Computed values

| Formula | Functional | Remark | Work of separation [J/m²] |
|---|---|---|---|
| Σ5 (210)[001] symmetric tilt grain boundary in rock-salt ZrN | DFT (r2SCAN) | not checked against measurements | 2.58 |
| Σ9 (111)/(1̄1̄5) asymmetric tilt CSL boundary about the [11̄0] axis in fcc Ag | RPBE | not checked against measurements; may depend on the cell's size | 0.91 |
| Σ51 (772)[1-10] symmetric tilt grain boundary in bcc Mo | RPBE | not checked against measurements | 3.79 |
| Σ31 (7-32)[11-2] symmetric tilt grain boundary in CsCl-type NiAl | RPBE | not checked against measurements; a lower structure may exist; the cut leaves faces that lie above the crystal's plain ones | 2.89 |
| Σ13 (320)[001] symmetric tilt grain boundary in diamond-cubic C | hybrid DFT (HSE06) | not checked against measurements | 8.51 |
| Σ19 (331) twin boundary in B20 CoSi | DFT (PBEsol) | not checked against measurements; the boundary was relaxed in a higher electronic state | 3.96 |
| the Σ5 (310)[001] symmetric tilt grain boundary in θ-CuAl2 | DFT (r2SCAN) | not checked against measurements | 2.49 |
| FCC Cu symmetric tilt grain boundary (Σ33, rotation axis [112̄], GB plane (714)) | RPBE | not checked against measurements | 2.06 |